Calculated properties

Substitutional Se on the N site (next to 6 Ti) in Hf2 N5 Ti3 (Immm) (doped with 10% selenium) was studied in GGA-PBEsol, where its D(E) averaged from about 0.4 eV below to about 0.4 eV above EF equals 0.390 states/eV per atom.
Within GGA-PBE, substitutional Pb on the Ba site (site 1 of 2) in Ba3 O9 Ru2 Zr1 (P63/mmc) (substitution level 1/6) is found to have a D(E) averaged from about 0.4 eV below to about 0.4 eV above EF of 0.406 states/eV per atom, a degree of spin polarisation around EF of -22.11 %, a total spin moment per cell of 3.675 μ_B and a maximum local spin moment of 0.645 μ_B.